First-principles data

- trigonal GaAlN₂ (space group P3m1), +3% equibiaxial strain in (0001): DFT-PBE electron effective mass 0.24 m_e
- InScZnO4 (space group R3m), +2% uniaxial strain along [11-20]: DFT-PBEsol electron effective mass 0.26 m_e